monoclinic ZrO2 [P21/c], Hf on Zr's site next to Y on Zr's site, charge +1, spin 1, about C1 symmetry, nucleus: Zr with 7 O at 2.09 to 2.18 Å, 2.18 Å from the atom with the most spin by HSE06 (remark: the isotropic part is numerically unsure by about 3 MHz; the isotropic part lacks core polarization) => A(⁹¹Zr) principal value (smallest in magnitude) 11.8 MHz, ⁹¹Zr hyperfine interaction tensor eigenvalue of second-largest magnitude 12.1 MHz, ⁹¹Zr principal hyperfine coupling constant of largest magnitude 12.6 MHz